BaAgCl6 [R-3m, #166] by HSE06 => electronic density of states near the Fermi level (within about 0.2 eV) 0.218 states/eV per atom
InAl3N3As [Cm, #8] by AM05 => electronic density of states near the Fermi level (within about 0.2 eV) 0.178 states/eV per atom
Ta3W [Immm, #71], shear strain of +3.6% between the [100] and [010] directions by MGGAC => electronic density of states near the Fermi level (within about 0.2 eV) 0.868 states/eV per atom, Fermi velocity averaged over the Fermi surface 5.066 10⁵ m/s
SrPtCu4 [P-6m2] by r2SCAN => electronic density of states near the Fermi level (within about 0.2 eV) 0.268 states/eV per atom
Hf3WCo2Ge3 [Amm2, #38], cell parameters taken from Ti3WCo2Ge3 by HSE06 => electronic density of states near the Fermi level (within about 0.2 eV) 0.306 states/eV per atom
Pb3ZnSe2Te2 [Pmm2, #25], cell parameters taken from Hg3ZnSe2Te2 by WC => electronic density of states near the Fermi level (within about 0.2 eV) 0.439 states/eV per atom
Ta3Pt4Cu [Pmmm], on the lattice of Ta3Ru4Cu by PBEsol => electronic density of states near the Fermi level (within about 0.2 eV) 0.682 states/eV per atom
Ir3Pt2Al5 [P4/mmm, #123], ε_biax = -2% in the (001) plane by PBEsol => electronic density of states near the Fermi level (within about 0.2 eV) 0.254 states/eV per atom, strain energy 9.598 meV atom⁻¹, average in-plane stress (σ_xx + σ_yy)/2 (tensile > 0) -5.402 GPa